clean Ir(111) surface, C atom (bonded to 2 H, C and S) of intact adsorbed EtSH, areal coverage of 0.98 per square nanometer; r2SCAN ΔSCF on r2SCAN+rVV10 geometries (remark: not checked against measurements); core-level C 1s binding-energy shift (relative to C bonded to 2 H, C and S in gaseous EtSH, after adding the adsorbate-free surface's work function) -1.08 eV; initial-state part of the C 1s shift (relative to C bonded to 2 H, C and S in gaseous EtSH, after adding the adsorbate-free surface's work function) 1.49 eV; final-state (screening) part of the C 1s shift (relative to C bonded to 2 H, C and S in gaseous EtSH, after adding the adsorbate-free surface's work function) -2.57 eV
bare cubic TaN(100), distorted, C atom (in C4F6; bonded to F and 2 C; one of 2 alike) of reacted octafluorocyclobutane (split into C4F6 (on Ta) and 2 × F (on Ta)), coverage 0.65 per nm²; PBEsol ΔSCF on r2SCAN+rVV10 geometries (remark: not checked against measurements; the thin slab distorts; the surface is metastable, as it has a lower form; the slab is probably too thin, so it may be 0.4 eV off; other products may be lower); core-level C 1s binding-energy shift (relative to C bonded to 2 F and 2 C in gaseous C4F8, after adding the adsorbate-free surface's work function) -5.70 eV
a-SiO2 with OH coverage of 4.1 nm⁻², C atom (in a molecule with no bond to the surface; bonded to 2 H, O and C) of intact adsorbed SiMe3(OEt), areal coverage of 0.69 per square nanometer; PBEsol ΔSCF on r2SCAN+rVV10 geometries (remark: not checked against measurements; one small patch, and a learned potential made the glass; the surface is metastable, as it has a lower form); core-level C 1s binding-energy shift (relative to C bonded to 2 H, O and C in gaseous SiMe3(OEt)) -0.10 eV
monoclinic HfO2(-111) hydroxylated to 2.3 bridged and 2.3 terminal OH groups/nm², C atom (in C7H9Ru; bonded to 3 H and C) of the adsorbed product of the step O-H* + Ru(EtCp)2 → O-Ru(EtCp)* + EtCpH, areal coverage of 0.76 per square nanometer; r2SCAN ΔSCF on r2SCAN+rVV10 geometries (remark: not checked against measurements; the product may have lower forms); core-level C 1s binding-energy shift (relative to C bonded to 3 H and C in gaseous Ru(EtCp)2) -0.46 eV; initial-state part of the C 1s shift (relative to C bonded to 3 H and C in gaseous Ru(EtCp)2) 0.37 eV; final-state (screening) part of the C 1s shift (relative to C bonded to 3 H and C in gaseous Ru(EtCp)2) -0.83 eV
a-Al2O3 with OH coverage of 7.2 nm⁻², C atom (in C2H5; bonded to 3 H and C) of reacted ZnEt2 (split into C2H5Zn (on O) and C2H5 (on Al)), areal coverage of 0.45 per square nanometer; HSE06 ΔSCF on r2SCAN+rVV10 geometries (remark: not checked against measurements; one small patch, and a learned potential made the glass; the surface is metastable, as it has a lower form; other products may be lower); core-level C 1s binding-energy shift (relative to C bonded to 3 H and C in gaseous ZnEt2) -0.89 eV
clean W(110) surface, C atom (in C2H6N; bonded to 3 H and N; one of 4 alike) of reacted Sn(NMe2)4 (split into C4H12N2Sn (on W) and 2 × C2H6N (on W)), areal coverage of 0.88 per square nanometer; PBEsol ΔSCF on r2SCAN+rVV10 geometries (remark: not checked against measurements; other products may be lower); core-level C 1s binding-energy shift (relative to C bonded to 3 H and N in gaseous Sn(NMe2)4, after adding the adsorbate-free surface's work function) -0.70 eV
clean (110) surface of NiAl, C atom (bonded to H and 2 C, and to Ni of the surface) of intact adsorbed MgCp2, areal coverage of 1.08 per square nanometer; r2SCAN ΔSCF on r2SCAN+rVV10 geometries (remark: not checked against measurements; partly dissociated, with a bond stretched by over 18%); core-level C 1s binding-energy shift (relative to C bonded to H, 2 C and Mg in gaseous MgCp2, after adding the adsorbate-free surface's work function) -1.13 eV; initial-state part of the C 1s shift (relative to C bonded to H, 2 C and Mg in gaseous MgCp2, after adding the adsorbate-free surface's work function) 1.45 eV; final-state (screening) part of the C 1s shift (relative to C bonded to H, 2 C and Mg in gaseous MgCp2, after adding the adsorbate-free surface's work function) -2.58 eV
clean C54-TiSi2(001), C atom (bonded to 3 H and C; 2.9 Å above the adsorbate-free surface's top heavy atom) of intact adsorbed acetone, areal coverage of 0.64 per square nanometer; PBEsol ΔSCF on r2SCAN+rVV10 geometries (remark: not checked against measurements; the thin slab distorts; the surface is metastable, as it has a lower form); core-level C 1s binding-energy shift (relative to C bonded to 3 H and C in gaseous acetone, after adding the adsorbate-free surface's work function) -2.27 eV
bare Ru(0001), C atom (bonded to F, and to 3 Ru of the surface) of intact adsorbed CF, coverage 0.99 per nm²; r2SCAN ΔSCF on r2SCAN+rVV10 geometries (remark: not checked against measurements); core-level C 1s binding-energy shift (relative to C bonded to 4 H in gaseous CH4, after adding the adsorbate-free surface's work function) -0.95 eV; initial-state part of the C 1s shift (relative to C bonded to 4 H in gaseous CH4, after adding the adsorbate-free surface's work function) 4.09 eV; final-state (screening) part of the C 1s shift (relative to C bonded to 4 H in gaseous CH4, after adding the adsorbate-free surface's work function) -5.04 eV
clean Mo(110) surface, C atom (in C2H5S; bonded to 3 H and C) of the adsorbed product of the step EtSH → SEt* + H* (EtSH dissociates at a bond to H), areal coverage of 0.89 per square nanometer; r2SCAN ΔSCF on r2SCAN+rVV10 geometries (remark: not checked against measurements; the product may have lower forms); core-level C 1s binding-energy shift (relative to C bonded to 3 H and C in gaseous EtSH, after adding the adsorbate-free surface's work function) -1.10 eV; initial-state part of the C 1s shift (relative to C bonded to 3 H and C in gaseous EtSH, after adding the adsorbate-free surface's work function) 0.86 eV; final-state (screening) part of the C 1s shift (relative to C bonded to 3 H and C in gaseous EtSH, after adding the adsorbate-free surface's work function) -1.96 eV
clean (100) surface of TiN, C atom (bonded to H and 2 C, and to Ti of the surface; C-C 1.48 Å, C-surface Ti 2.26 Å) of intact adsorbed pyridine, areal coverage of 0.86 per square nanometer; PBEsol ΔSCF on r2SCAN+rVV10 geometries (remark: not checked against measurements); core-level C 1s binding-energy shift (relative to C bonded to H and 2 C in gaseous pyridine, 1.39 and 1.39 Å from its heavy neighbours, after adding the adsorbate-free surface's work function) -4.26 eV
bare NiSi(010), in the setting Pnma, whose b is the shortest axis, C atom (in CH3; bonded to 3 H, and to Si of the surface) of reacted AlMe2(OiPr) (split into C4H10AlO (on Ni and Si) and CH3 (on Si)), coverage 0.44 per nm²; r2SCAN ΔSCF on r2SCAN+rVV10 geometries (remark: not checked against measurements; the thin slab distorts; the surface is metastable, as it has a lower form; other products may be lower); core-level C 1s binding-energy shift (relative to C bonded to 3 H and Al in gaseous AlMe2(OiPr), after adding the adsorbate-free surface's work function) -1.23 eV; initial-state part of the C 1s shift (relative to C bonded to 3 H and Al in gaseous AlMe2(OiPr), after adding the adsorbate-free surface's work function) 1.23 eV; final-state (screening) part of the C 1s shift (relative to C bonded to 3 H and Al in gaseous AlMe2(OiPr), after adding the adsorbate-free surface's work function) -2.46 eV
clean (10-10) surface of AlN, C atom (in C3H9Si; bonded to 3 H and Si, and to Al of the surface) of reacted SiMe4 (split into C3H9Si (on Al and N) and CH3 (on Al)), areal coverage of 1.08 per square nanometer; HSE06 ΔSCF on r2SCAN+rVV10 geometries (remark: not checked against measurements; other products may be lower); core-level C 1s binding-energy shift (relative to C bonded to 3 H and Si in gaseous SiMe4) 0.08 eV
diamond (carbon), hydrogen–carbon complex (H_i–C_i), charge -1, atom: C with 1 H at 1.01 Å and 3 C at 1.31 to 1.44 Å, part of the defect; PBEsol ΔSCF on r2SCAN geometries (remark: such values missed their lab check; it made C-H's shift too negative); core-level C 1s binding-energy shift (relative to the perfect crystal) -3.78 eV
bare Si(100), with buckled dimers (p(2×2)), C atom (bonded to 3 H and N; one of 2 alike) of intact adsorbed SiH3(NMe2), coverage 0.85 per nm²; r2SCAN ΔSCF on r2SCAN+rVV10 geometries (remark: not checked against measurements; at best metastable, as a reacted form is lower); core-level C 1s binding-energy shift (relative to C bonded to 3 H and N in gaseous SiH3(NMe2)) -0.56 eV; initial-state part of the C 1s shift (relative to C bonded to 3 H and N in gaseous SiH3(NMe2)) 1.51 eV; final-state (screening) part of the C 1s shift (relative to C bonded to 3 H and N in gaseous SiH3(NMe2)) -2.07 eV
(2×1)-reconstructed Ge(100) surface with each dimer atom capped by one H, C atom (in C6H18HfN3; bonded to 3 H and N; one of 6 alike) of the adsorbed product of the step Ge-H* + Hf(NMe2)4 → Ge-Hf(NMe2)3* + HNMe2, areal coverage of 0.78 per square nanometer; r2SCAN ΔSCF on r2SCAN+rVV10 geometries (remark: not checked against measurements; the product may have lower forms); core-level C 1s binding-energy shift (relative to C bonded to 3 H and N in gaseous Hf(NMe2)4) -0.08 eV; initial-state part of the C 1s shift (relative to C bonded to 3 H and N in gaseous Hf(NMe2)4) 0.91 eV; final-state (screening) part of the C 1s shift (relative to C bonded to 3 H and N in gaseous Hf(NMe2)4) -0.99 eV
bare Cu(111), C atom (bonded to 2 N, and to Cu of the surface) of intact adsorbed 1,3-dimethylimidazol-2-ylidene, coverage 1.14 per nm²; r2SCAN ΔSCF on r2SCAN+rVV10 geometries (remark: not checked against measurements); core-level C 1s binding-energy shift (relative to C bonded to 2 N in gaseous IMe, after adding the adsorbate-free surface's work function) 0.55 eV; initial-state part of the C 1s shift (relative to C bonded to 2 N in gaseous IMe, after adding the adsorbate-free surface's work function) 3.27 eV; final-state (screening) part of the C 1s shift (relative to C bonded to 2 N in gaseous IMe, after adding the adsorbate-free surface's work function) -2.72 eV
bare Rh(111), C atom (bonded to 2 O and C) of intact adsorbed EtCOOH, coverage 1.01 per nm²; PBEsol ΔSCF on r2SCAN+rVV10 geometries (remark: not checked against measurements); core-level C 1s binding-energy shift (relative to C bonded to 2 O and C in gaseous EtCOOH, after adding the adsorbate-free surface's work function) -2.10 eV
a-InGaZnO4 with OH coverage of 6.9 nm⁻², C atom (in C2H6Ga; bonded to 3 H and Ga; one of 2 alike) of reacted GaMe3 (split into C2H6Ga (on O) and CH3 (on Ga)), areal coverage of 0.86 per square nanometer; PBEsol ΔSCF on r2SCAN+rVV10 geometries (remark: not checked against measurements; one small patch, and a learned potential made the glass; the surface is metastable, as it has a lower form; other products may be lower); core-level C 1s binding-energy shift (relative to C bonded to 3 H and Ga in gaseous GaMe3) -1.03 eV